compound	space group	system	functional	remark	result
Na2TiCrS4	P2/m	-	optB88-vdW	doubtful: it includes the strain energy of another functional's geometry	E_f -1.33 eV per atom
IrRhPt10	I4/mmm	+3% biaxial strain in the (001) plane	optB86b-vdW	-	near-Fermi-level density of states (DOS, window half-width ≈ 0.4 eV) 1.521 states/eV per atom
In3Al2P4As	R3m	-	DFT-PBEsol	-	E_f -0.32 eV per atom
Ti3TaNb2W3Al3	Cmm2	-	DFT-PBEsol	-	V/N 16.1 Å^3/atom